Computed values

vdW-DF-C09 run on Mn3CuAu2Sn2 [Amm2, #38], +2% uniaxial strain along [100] finished: volume = 16.2 Å³/atom
PET-OMat-S (machine-learned potential) run on LiAg3 [P6_3/mmc, #194] finished: volume = 17.1 Å³/atom